DFT results

Within DFT (PBEsol), ZrVW (space group Imma) (-1.2% biaxial strain in the (010) plane) is found to have a density of states within about 0.2 eV of the Fermi level of 1.147 states/eV per atom.
A 2D sheet of CdSc2Se4 (lattice fixed to that of MgSc2Se4) was studied in DFT (PBEsol), where its calculated band gap equals 1.16 eV.
Within DFT-LDA, L12 LaPb3 (space group Pm-3m) (+2% biaxial strain in the (001) plane) (remark: doubtful) is found to have a mean Fermi velocity of 5.296 10⁵ m/s and an energy relative to the unstrained cell of 4.404 meV/atom.
A 2D sheet of WSeTe was studied in DFT-LDA, where its calculated band gap equals 1.50 eV.